According to rev-vdW-DF2//r2SCAN+rVV10, the etch step (*N)3SiF + H2O(g) → (*N)2SiF(OH) + *NH (H2O breaking the Si-N back bond) on amorphous Si3N4 with 4.3 NH2 and 4.3 NH per nm² (at the Si that starts bonded to F at 1.61, N at 1.74, N at 1.74 and N at 1.75 Å, whose 1.74 Å bond breaks, 1.16 nm² cell) (remark: not checked against measurements; one patch of a glass that a learned potential made; one site of one small amorphous model; the surface is metastable, as it has a lower form) has an adsorption energy ΔE_ads of the unreacted species (more negative = more strongly bound) of -0.57 eV.
At the harmonic transition-state theory on r2SCAN+rVV10//rev-vdW-DF2 level, the conversion of surface-bound N2H4 to surface-bound NH2NH and one H adatom on Rh(111) with acac preadsorbed at an areal density of 1.9 nm⁻² (1.57 nm² cell, acac: acetylacetonate) (remark: the same calculation in rev-vdW-DF2 missed its lab check on clean surfaces' barriers; the barrier may be too high, as the path starts above the reactants' lowest state; the slab's lower magnetic state isn't used) shows a lg(k_fwd/s⁻¹) at 200 °C of 1.2, a lg(k_fwd/s⁻¹) at 300 °C of 3.4, a lg(k_fwd/s⁻¹) at 400 °C of 5.0 and a lg(k_rev/s⁻¹) at 300 °C, site-normalised, unit coverages of 3.1.
According to r²SCAN, an O atom (neighbours Ga at 1.87 Å (which has 4 O), In at 2.08 Å (5 O), In at 2.17 Å (4 O), Zn at 2.37 Å (6 O); 3.44 Å from the defect) at an O vacancy (charge +1; the missing O was bonded to 2 In, 1 Ga and 1 Zn; nearest metals In at 1.9 Å, Zn at 2.3 Å, In at 2.8 Å, Ga at 3.3 Å and Ga at 3.4 Å) in a-InGaZnO4 obtained at a quenching rate of 270 K ps⁻¹ (remark: a learned potential made the glass; it may ionize in a larger cell; this form is never the stable one in HSE06) has a s contribution to the local spin moment in the PAW sphere of 0.009 electrons and an atomic p spin population (PAW sphere) of 0.053 electrons.
At the ωB97M-V//ωB97X-D3(BJ) level, the gas-phase ion-pair formation e⁻ + NMe2Pr → (CH3)2NCHCH2CH3⁺ + H⁻ + e⁻ (parent molecule: N,N-dimethylpropylamine) (remark: not checked against measurements) shows a thermodynamic threshold energy at 0 K of 8.13 eV.